Computed values

Q: What does r²SCAN give for LaRhPdGa$_{2}$ in I$\bar{4}$m2?
A: The imaginary part of the dielectric constant due to interband transitions at 0.5 eV is 50, the imaginary part of the dielectric constant due to interband transitions at 0.75 eV is 46, the imaginary part of the dielectric constant due to interband transitions at 1 eV is 32, the imaginary part of the dielectric constant due to interband transitions at 1.25 eV is 22, the imaginary part of the dielectric constant due to interband transitions at 1.5 eV is 18 and the imaginary part of the dielectric constant due to interband transitions at 2 eV is 15.

Task: estimate the r²SCAN result for Y$_{2}$Ni$_{3}$AuGe$_{4}$ in P$\bar{4}$m2.
Answer: imaginary part of the dielectric constant due to interband transitions at 0.5 eV 32, imaginary part of the dielectric constant due to interband transitions at 0.75 eV 29, imaginary part of the dielectric constant due to interband transitions at 1 eV 27, imaginary part of the dielectric constant due to interband transitions at 1.25 eV 24, imaginary part of the dielectric constant due to interband transitions at 1.5 eV 19 and imaginary part of the dielectric constant due to interband transitions at 2 eV 13

Q: What does r²SCAN give for Y3Ag5Zn6 in Immm?
A: The imaginary part of the dielectric constant due to interband transitions at 0.5 eV is 109, the imaginary part of the dielectric constant due to interband transitions at 0.75 eV is 59, the imaginary part of the dielectric constant due to interband transitions at 1 eV is 47, the imaginary part of the dielectric constant due to interband transitions at 1.25 eV is 35, the imaginary part of the dielectric constant due to interband transitions at 1.5 eV is 23 and the imaginary part of the dielectric constant due to interband transitions at 2 eV is 13.

Task: estimate the r²SCAN result for Mg$_{6}$IrZn$_{5}$ in P2/m.
Answer: imaginary part of the dielectric constant due to interband transitions at 3 eV 9.5 and imaginary part of the dielectric constant due to interband transitions at 5 eV 3.4

Q: What does r²SCAN give for Y$_{4}$CuSe$_{2}$S in P2/m?
A: The imaginary part of the dielectric constant due to interband transitions at 3 eV is 5.2 and the imaginary part of the dielectric constant due to interband transitions at 5 eV is 5.1.

Q: What does r²SCAN give for ZrZn$_{3}$ in P6$_{3}$/mmc?
A: The imaginary part of the dielectric constant due to interband transitions at 0.5 eV is 36, the imaginary part of the dielectric constant due to interband transitions at 0.75 eV is 28, the imaginary part of the dielectric constant due to interband transitions at 1 eV is 37, the imaginary part of the dielectric constant due to interband transitions at 1.25 eV is 31, the imaginary part of the dielectric constant due to interband transitions at 1.5 eV is 22 and the imaginary part of the dielectric constant due to interband transitions at 2 eV is 17.

Task: estimate the r²SCAN result for Ti$_{6}$C$_{2}$O in P4$_{2}$/mnm.
Answer: imaginary part of the dielectric constant due to interband transitions at 0.5 eV 35, imaginary part of the dielectric constant due to interband transitions at 0.75 eV 25, imaginary part of the dielectric constant due to interband transitions at 1 eV 25, imaginary part of the dielectric constant due to interband transitions at 1.25 eV 22, imaginary part of the dielectric constant due to interband transitions at 1.5 eV 20 and imaginary part of the dielectric constant due to interband transitions at 2 eV 16

Q: What does r²SCAN give for MgAg$_{3}$Sn$_{2}$ in Cmcm?
A: The imaginary part of the dielectric constant due to interband transitions at 3 eV is 8.5 and the imaginary part of the dielectric constant due to interband transitions at 5 eV is 3.2.

Task: estimate the r²SCAN result for Ta$_{2}$RhPt in I4/mmm.
Answer: imaginary part of the dielectric constant due to interband transitions at 0.5 eV 21, imaginary part of the dielectric constant due to interband transitions at 0.75 eV 14, imaginary part of the dielectric constant due to interband transitions at 1 eV 19, imaginary part of the dielectric constant due to interband transitions at 1.25 eV 21, imaginary part of the dielectric constant due to interband transitions at 1.5 eV 22 and imaginary part of the dielectric constant due to interband transitions at 2 eV 31

Q: What does r²SCAN give for Sr$_{2}$Pd$_{3}$InAs$_{4}$ in P$\bar{4}$m2?
A: The imaginary part of the dielectric constant due to interband transitions at 0.5 eV is 58, the imaginary part of the dielectric constant due to interband transitions at 0.75 eV is 29, the imaginary part of the dielectric constant due to interband transitions at 1 eV is 23, the imaginary part of the dielectric constant due to interband transitions at 1.25 eV is 18, the imaginary part of the dielectric constant due to interband transitions at 1.5 eV is 13 and the imaginary part of the dielectric constant due to interband transitions at 2 eV is 10.

Q: What does r²SCAN give for MgNi6Ge6 in P6/mmm?
A: The imaginary part of the dielectric constant due to interband transitions at 0.5 eV is 73, the imaginary part of the dielectric constant due to interband transitions at 0.75 eV is 53, the imaginary part of the dielectric constant due to interband transitions at 1 eV is 30, the imaginary part of the dielectric constant due to interband transitions at 1.25 eV is 25, the imaginary part of the dielectric constant due to interband transitions at 1.5 eV is 29 and the imaginary part of the dielectric constant due to interband transitions at 2 eV is 20.

Q: What does r²SCAN give for V$_{6}$W$_{5}$Al in Immm?
A: The imaginary part of the dielectric constant due to interband transitions at 0.5 eV is 88, the imaginary part of the dielectric constant due to interband transitions at 0.75 eV is 69, the imaginary part of the dielectric constant due to interband transitions at 1 eV is 63, the imaginary part of the dielectric constant due to interband transitions at 1.25 eV is 52, the imaginary part of the dielectric constant due to interband transitions at 1.5 eV is 39 and the imaginary part of the dielectric constant due to interband transitions at 2 eV is 25.

Q: What does r²SCAN give for AcIrSbO in P4/nmm?
A: The imaginary part of the dielectric constant due to interband transitions at 3 eV is 5.6 and the imaginary part of the dielectric constant due to interband transitions at 5 eV is 6.9.

Q: What does r²SCAN give for Li$_{6}$HgSn in R$\bar{3}$m?
A: The imaginary part of the dielectric constant due to interband transitions at 0.5 eV is 69, the imaginary part of the dielectric constant due to interband transitions at 0.75 eV is 30, the imaginary part of the dielectric constant due to interband transitions at 1 eV is 13, the imaginary part of the dielectric constant due to interband transitions at 1.25 eV is 12, the imaginary part of the dielectric constant due to interband transitions at 1.5 eV is 14 and the imaginary part of the dielectric constant due to interband transitions at 2 eV is 6.5.

Task: estimate the r²SCAN result for Ag$_{6}$AuSn in P$\bar{6}$m2.
Answer: imaginary part of the dielectric constant due to interband transitions at 0.5 eV 154, imaginary part of the dielectric constant due to interband transitions at 0.75 eV 97, imaginary part of the dielectric constant due to interband transitions at 1 eV 62, imaginary part of the dielectric constant due to interband transitions at 1.25 eV 37, imaginary part of the dielectric constant due to interband transitions at 1.5 eV 21 and imaginary part of the dielectric constant due to interband transitions at 2 eV 11

Q: What does r²SCAN give for YSc$_{3}$Al$_{4}$ in Pmma?
A: The imaginary part of the dielectric constant due to interband transitions at 0.5 eV is 34, the imaginary part of the dielectric constant due to interband transitions at 0.75 eV is 35, the imaginary part of the dielectric constant due to interband transitions at 1 eV is 31, the imaginary part of the dielectric constant due to interband transitions at 1.25 eV is 28, the imaginary part of the dielectric constant due to interband transitions at 1.5 eV is 27 and the imaginary part of the dielectric constant due to interband transitions at 2 eV is 23.

Task: estimate the r²SCAN result for Ca$_{2}$Pt$_{2}$In$_{3}$ in C2/m.
Answer: imaginary part of the dielectric constant due to interband transitions at 0.5 eV 45, imaginary part of the dielectric constant due to interband transitions at 0.75 eV 35, imaginary part of the dielectric constant due to interband transitions at 1 eV 36, imaginary part of the dielectric constant due to interband transitions at 1.25 eV 32, imaginary part of the dielectric constant due to interband transitions at 1.5 eV 21 and imaginary part of the dielectric constant due to interband transitions at 2 eV 16

Task: estimate the r²SCAN result for TbVB$_{4}$ in Pbam.
Answer: imaginary part of the dielectric constant due to interband transitions at 0.5 eV 38, imaginary part of the dielectric constant due to interband transitions at 0.75 eV 29, imaginary part of the dielectric constant due to interband transitions at 1 eV 28, imaginary part of the dielectric constant due to interband transitions at 1.25 eV 25, imaginary part of the dielectric constant due to interband transitions at 1.5 eV 20 and imaginary part of the dielectric constant due to interband transitions at 2 eV 17

Q: What does r²SCAN give for CaSc$_{4}$Rh$_{5}$ in P4/mmm?
A: The imaginary part of the dielectric constant due to interband transitions at 3 eV is 6.0 and the imaginary part of the dielectric constant due to interband transitions at 5 eV is 12.

Q: What does r²SCAN give for SrAuZn$_{2}$Sn in I4mm?
A: The imaginary part of the dielectric constant due to interband transitions at 0.5 eV is 15, the imaginary part of the dielectric constant due to interband transitions at 0.75 eV is 15, the imaginary part of the dielectric constant due to interband transitions at 1 eV is 16, the imaginary part of the dielectric constant due to interband transitions at 1.25 eV is 15, the imaginary part of the dielectric constant due to interband transitions at 1.5 eV is 22 and the imaginary part of the dielectric constant due to interband transitions at 2 eV is 23.

Q: What does r²SCAN give for Li2Sr3 in P42/mnm?
A: The imaginary part of the dielectric constant due to interband transitions at 3 eV is 1.2 and the imaginary part of the dielectric constant due to interband transitions at 5 eV is 1.0.

Q: What does r²SCAN give for RaNiH$_{4}$ in Cmcm?
A: The imaginary part of the dielectric constant due to interband transitions at 3 eV is 7.2 and the imaginary part of the dielectric constant due to interband transitions at 5 eV is 3.3.

Task: estimate the r²SCAN result for TaCoB$_{2}$ in Pnma.
Answer: imaginary part of the dielectric constant due to interband transitions at 0.5 eV 77, imaginary part of the dielectric constant due to interband transitions at 0.75 eV 52, imaginary part of the dielectric constant due to interband transitions at 1 eV 61, imaginary part of the dielectric constant due to interband transitions at 1.25 eV 44, imaginary part of the dielectric constant due to interband transitions at 1.5 eV 30 and imaginary part of the dielectric constant due to interband transitions at 2 eV 17

Task: estimate the r²SCAN result for LaMg2Zn2Sn2 in R-3m.
Answer: imaginary part of the dielectric constant due to interband transitions at 0.5 eV 37, imaginary part of the dielectric constant due to interband transitions at 0.75 eV 27, imaginary part of the dielectric constant due to interband transitions at 1 eV 30, imaginary part of the dielectric constant due to interband transitions at 1.25 eV 34, imaginary part of the dielectric constant due to interband transitions at 1.5 eV 27 and imaginary part of the dielectric constant due to interband transitions at 2 eV 27

Q: What does r²SCAN give for Mg$_{5}$Ag$_{3}$ in I4/mcm?
A: The imaginary part of the dielectric constant due to interband transitions at 3 eV is 4.5 and the imaginary part of the dielectric constant due to interband transitions at 5 eV is 1.0.

Q: What does r²SCAN give for C15 ZrZn2 in Fd-3m?
A: The imaginary part of the dielectric constant due to interband transitions at 0.5 eV is 38, the imaginary part of the dielectric constant due to interband transitions at 0.75 eV is 45, the imaginary part of the dielectric constant due to interband transitions at 1 eV is 40, the imaginary part of the dielectric constant due to interband transitions at 1.25 eV is 41, the imaginary part of the dielectric constant due to interband transitions at 1.5 eV is 26 and the imaginary part of the dielectric constant due to interband transitions at 2 eV is 17.

Q: What does r²SCAN give for Hf$_{8}$C$_{3}$N$_{4}$ in C2/m?
A: The imaginary part of the dielectric constant due to interband transitions at 0.5 eV is 51, the imaginary part of the dielectric constant due to interband transitions at 0.75 eV is 45, the imaginary part of the dielectric constant due to interband transitions at 1 eV is 38, the imaginary part of the dielectric constant due to interband transitions at 1.25 eV is 26, the imaginary part of the dielectric constant due to interband transitions at 1.5 eV is 19 and the imaginary part of the dielectric constant due to interband transitions at 2 eV is 14.

Task: estimate the r²SCAN result for La$_{2}$MgPt$_{2}$Al$_{3}$ in Cm.
Answer: imaginary part of the dielectric constant due to interband transitions at 3 eV 9.9 and imaginary part of the dielectric constant due to interband transitions at 5 eV 7.1

Q: What does r²SCAN give for L21 Ni$_{2}$MnGe?
A: The imaginary part of the dielectric constant due to interband transitions at 3 eV is 10 and the imaginary part of the dielectric constant due to interband transitions at 5 eV is 8.0.

Q: What does r²SCAN give for MgAg$_{2}$Ga$_{4}$ in Imm2?
A: The imaginary part of the dielectric constant due to interband transitions at 0.5 eV is 146, the imaginary part of the dielectric constant due to interband transitions at 0.75 eV is 55, the imaginary part of the dielectric constant due to interband transitions at 1 eV is 31, the imaginary part of the dielectric constant due to interband transitions at 1.25 eV is 23, the imaginary part of the dielectric constant due to interband transitions at 1.5 eV is 19 and the imaginary part of the dielectric constant due to interband transitions at 2 eV is 16.

Q: What does r²SCAN give for SrYB₁₂ in #123?
A: The imaginary part of the dielectric constant due to interband transitions at 3 eV is 4.8 and the imaginary part of the dielectric constant due to interband transitions at 5 eV is 8.7.

Task: estimate the r²SCAN+rVV10 result for Tl$_{2}$Cu$_{2}$GeTe$_{4}$ in Fmm2.
Answer: imaginary part of the dielectric constant due to interband transitions at 3 eV 15 and imaginary part of the dielectric constant due to interband transitions at 5 eV 9.2